β-Ga2O3 (C2/m) with Ta on 8.33% of the Ga sites (3.2×10²¹ cm⁻³) (periodic array of neutral dopants, site beside 6 O, at the undoped r2SCAN lattice) was studied in r2SCAN meta-GGA (remark: not checked against measurements), where its mean Δa/a0 (free cell) equals 1.243 %, its lattice strain along a if the cell were freed equals 0.957 %, its lattice strain along b if the cell were freed equals 1.813 %, its lattice strain normal to a and b if the cell were freed equals 0.961 %, its fractional lattice constant change divided by dopant number density equals 3.92 Å3 and its theoretical bandgap variation arising from impurity-induced lattice strain alone equals -0.293 eV.